DFT results

[r2SCAN] RuCoNiGe6 (space group P3m1), In_Ge defect (next to 1 Co, 6 Ge and 3 Ru), 1 in 24: D(E) averaged from about 0.4 eV below to about 0.4 eV above E_F = 0.373 states/eV per atom
[LDA] CuIn2S4 (space group I41/amd) (remark: doubtful): D(E) averaged from about 0.4 eV below to about 0.4 eV above E_F = 0.525 states/eV per atom
[PBE] Ti2PbC (space group P63/mmc): D(E) averaged from about 0.4 eV below to about 0.4 eV above E_F = 0.537 states/eV per atom
[r2SCAN] Mo2Co2Ni (space group I4/mmm): D(E) averaged from about 0.4 eV below to about 0.4 eV above E_F = 0.829 states/eV per atom, spin polarization around the Fermi energy = -35.29 %, maximum site-projected spin moment = 1.764 μ_B